When CaHfAs2O8 [C2/m, no. 12] is calculated with r2SCAN meta-GGA, the electron effective mass is 0.86 m₀.

When Al5P3S3 [Pmm2, no. 25] is calculated with r2SCAN meta-GGA, the electron effective mass is 0.42 m₀.